Calculated properties

WVCN in #160, uniaxial strain ∥ [0001]: -2%
functional: DFT-PBEsol
near-Fermi-level density of states (DOS, window half-width ≈ 0.2 eV): 0.467 states/eV per atom
average Fermi velocity: 4.440 10⁵ m/s
E(ε) − E(0): 4.547 meV/atom
uniaxial stress σ (positive in tension): -7.339 GPa

Ru6MoNb in #123, biaxial ε∥ = +1%, (001) plane
functional: LAK
near-Fermi-level density of states (DOS, window half-width ≈ 0.2 eV): 0.997 states/eV per atom

ScBN2 in #35, lattice fixed to that of AlBN2
functional: r2SCAN+rVV10
near-Fermi-level density of states (DOS, window half-width ≈ 0.2 eV): 0.182 states/eV per atom
average Fermi velocity: 5.244 10⁵ m/s

Ti3MoN2 in Imm2, -1% biaxial strain in the (001) plane
functional: DFT-PBE
near-Fermi-level density of states (DOS, window half-width ≈ 0.2 eV): 0.680 states/eV per atom
E(ε) − E(0): 3.355 meV/atom
average in-plane stress (σxx + σyy)/2 (tensile > 0): -4.524 GPa

LaZnSbS in P4/nmm, -1.5% biaxial strain in the (100) plane
functional: DFT-r2SCAN
near-Fermi-level density of states (DOS, window half-width ≈ 0.2 eV): 0.096 states/eV per atom
E(ε) − E(0): 1.733 meV/atom
average in-plane stress (σxx + σyy)/2 (tensile > 0): -0.708 GPa

inverse Heusler CoMn2Si in #216
functional: RPBE
remark: doubtful
near-Fermi-level density of states (DOS, window half-width ≈ 0.2 eV): 0.735 states/eV per atom
average Fermi velocity: 1.417 10⁵ m/s
spin polarisation of the electronic states near the Fermi level: 99.46 %
maximum site-projected spin moment: 2.744 μB

layered perovskite MoSr2O4 in #139
functional: DFT-PBE
near-Fermi-level density of states (DOS, window half-width ≈ 0.2 eV): 0.353 states/eV per atom

NaCl-type lanthanum monotelluride
functional: DFT-PBEsol
near-Fermi-level density of states (DOS, window half-width ≈ 0.2 eV): 0.736 states/eV per atom
average Fermi velocity: 6.047 10⁵ m/s

NiPtIr2Si4 in #6
functional: rSCAN
near-Fermi-level density of states (DOS, window half-width ≈ 0.2 eV): 0.218 states/eV per atom

NiCo2Ru3 in #123
functional: DFT-PBE
near-Fermi-level density of states (DOS, window half-width ≈ 0.2 eV): 1.512 states/eV per atom
spin polarisation of the electronic states near the Fermi level: -30.29 %
maximum site-projected spin moment: 1.474 μB

niobium nitride in #194, lattice fixed to that of HfN
functional: DFT (LDA)
near-Fermi-level density of states (DOS, window half-width ≈ 0.2 eV): 0.314 states/eV per atom

CoNiTe2 in P-3m1, +1% uniaxial strain along [0001]
functional: WC
near-Fermi-level density of states (DOS, window half-width ≈ 0.2 eV): 0.800 states/eV per atom
average Fermi velocity: 3.301 10⁵ m/s

TiKSe2 in #160, -4.5% (0001) biaxial strain, out-of-plane dimension fixed
functional: DFT (LDA)
near-Fermi-level density of states (DOS, window half-width ≈ 0.2 eV): 0.614 states/eV per atom
average Fermi velocity: 3.095 10⁵ m/s
maximum site-projected spin moment: 0.000 μB

RuTiSr2O6 in #123
functional: DFT-r2SCAN
near-Fermi-level density of states (DOS, window half-width ≈ 0.2 eV): 0.376 states/eV per atom

AlCuFe2 in #47
functional: DFT-PBEsol
near-Fermi-level density of states (DOS, window half-width ≈ 0.2 eV): 0.526 states/eV per atom
average Fermi velocity: 3.746 10⁵ m/s
spin polarisation of the electronic states near the Fermi level: -29.27 %
maximum site-projected spin moment: 2.252 μB

Cr2OTeCl2 in #25
functional: LDA+U
near-Fermi-level density of states (DOS, window half-width ≈ 0.2 eV): 0.341 states/eV per atom
spin polarisation of the electronic states near the Fermi level: 86.80 %
maximum site-projected spin moment: 3.572 μB

VHf3C2N2 in #156
functional: DFT-PBE
near-Fermi-level density of states (DOS, window half-width ≈ 0.2 eV): 0.719 states/eV per atom

CoNiGeSi in P21, -1% biaxial strain in the (010) plane
functional: DFT-PBE
near-Fermi-level density of states (DOS, window half-width ≈ 0.2 eV): 0.473 states/eV per atom
E(ε) − E(0): 1.895 meV/atom
average in-plane stress (σxx + σyy)/2 (tensile > 0): -2.536 GPa

PtPd2 in I4/mmm, on the lattice of PtNi2
functional: WC
near-Fermi-level density of states (DOS, window half-width ≈ 0.2 eV): 1.427 states/eV per atom
average Fermi velocity: 4.068 10⁵ m/s

CuCo2 in #164, biaxial ε∥ = +2%, (0001) plane
functional: DFT-r2SCAN
near-Fermi-level density of states (DOS, window half-width ≈ 0.2 eV): 0.561 states/eV per atom
average Fermi velocity: 4.763 10⁵ m/s
spin polarisation of the electronic states near the Fermi level: -53.13 %
maximum site-projected spin moment: 1.815 μB

InAu in #221
functional: SCAN
near-Fermi-level density of states (DOS, window half-width ≈ 0.2 eV): 0.386 states/eV per atom
average Fermi velocity: 11.32 10⁵ m/s

RuCo2Si6 in Immm
functional: LAK
near-Fermi-level density of states (DOS, window half-width ≈ 0.2 eV): 0.403 states/eV per atom

Cr4ZrN5 in #166
functional: DFT-r2SCAN
near-Fermi-level density of states (DOS, window half-width ≈ 0.2 eV): 0.110 states/eV per atom
spin polarisation of the electronic states near the Fermi level: -39.33 %
maximum site-projected spin moment: 2.889 μB

titanium(III) oxychloride in #59, +3% (001) biaxial strain, out-of-plane dimension fixed
functional: rVV10
near-Fermi-level density of states (DOS, window half-width ≈ 0.2 eV): 0.634 states/eV per atom
average in-plane stress (σxx + σyy)/2 (tensile > 0): 5.303 GPa

HfNbN2 in P-6m2
functional: DFT (LDA)
near-Fermi-level density of states (DOS, window half-width ≈ 0.2 eV): 0.336 states/eV per atom
average Fermi velocity: 4.719 10⁵ m/s

WCuKCl6 in #216
functional: WC
near-Fermi-level density of states (DOS, window half-width ≈ 0.2 eV): 0.753 states/eV per atom

SnCuNi2 in #160, +2% (0001) biaxial strain, out-of-plane dimension fixed
functional: DFT-PBE
near-Fermi-level density of states (DOS, window half-width ≈ 0.2 eV): 0.538 states/eV per atom

Ni2Pt in #139
functional: DFT-PBEsol
near-Fermi-level density of states (DOS, window half-width ≈ 0.2 eV): 1.638 states/eV per atom
average Fermi velocity: 2.783 10⁵ m/s
spin polarisation of the electronic states near the Fermi level: -70.02 %
maximum site-projected spin moment: 0.732 μB

SiGa in I-4m2
functional: r2SCAN+rVV10
near-Fermi-level density of states (DOS, window half-width ≈ 0.2 eV): 0.393 states/eV per atom
average Fermi velocity: 12.23 10⁵ m/s

Sr2AsNbO6 in #123, lattice fixed to that of Sr2SbNbO6
functional: DFT-PBEsol
near-Fermi-level density of states (DOS, window half-width ≈ 0.2 eV): 0.061 states/eV per atom

Ge3Sn in #115
functional: DFT-r2SCAN
near-Fermi-level density of states (DOS, window half-width ≈ 0.2 eV): 0.032 states/eV per atom
Hill-averaged shear modulus GH: 41.95 GPa
VRH Young's modulus: 102.2 GPa
elastic constant C11: 119.9 GPa
elastic constant C12: 20.10 GPa
elastic constant C13: 40.18 GPa

PrN in Fm-3m, -0.5% biaxial strain in the (001) plane
functional: DFT-PBEsol
near-Fermi-level density of states (DOS, window half-width ≈ 0.2 eV): 3.376 states/eV per atom
average Fermi velocity: 0.632 10⁵ m/s
spin polarisation of the electronic states near the Fermi level: 93.04 %
maximum site-projected spin moment: 1.667 μB
E(ε) − E(0): 0.879 meV/atom
average in-plane stress (σxx + σyy)/2 (tensile > 0): -1.505 GPa